First-principles data

Fe2Co [P-3m1] was studied in HSE06, where its magnetic moment equals 2.50 μB/atom. orthorhombic copper germanate was studied in MS0 (remark: not the ground state), where its magnetic moment equals 0.20 μB/atom. CsCl-type cobalt monosilicide [Pm3̄m] (sheared by +4.5% between the [001] and [110] axes) was studied in r²SCAN+rVV10, where its magnetic moment equals 0.46 μB/atom. Within GGA-PBEsol, trigonal MoVSe₂Te₂ [P3m1] is found to have a magnetic moment of 0.13 μB/atom.